Calculated properties

first transition state in the aqueous cleavage of the Ti-O bond of Ti(OH)3-OTi(OH)3 (a cluster model of TiO2) by HO2⁻ (keeping its O-O bond), 3 further explicit waters, etchant at 1 mol/L, a path on which the metal first binds the new group; at this point: Ti-O forms | ωB97M-V/SMD//B3LYP-D4 | Ti-O Wiberg bond order (bond to the leaving group) 1.23